Computed values

Crystal & System & Method & Remark & Binding energy of Cl relative to a free Cl atom (positive if bound), Fermi level at the VBM of amorphous InGaZnO$_4$ [eV] & Binding energy of Cl relative to a free Cl atom (positive if bound), Fermi level at midgap of amorphous InGaZnO$_4$ [eV] & Binding energy of Cl relative to a free Cl atom (positive if bound), Fermi level at the CBM of amorphous InGaZnO$_4$ [eV] \\
\hline
near-interfacial V_O defect with one Cl atom added, a-SiO$_2$ on a-InGaZnO$_4$ & 3.3 Å into the amorphous InGaZnO4 from interface 1 & HSE06 & one site in one model; includes a wider rearrangement of the stack; a lower structure may be missing; not checked against measurements & -0.65 & 0.67 & 1.98 \\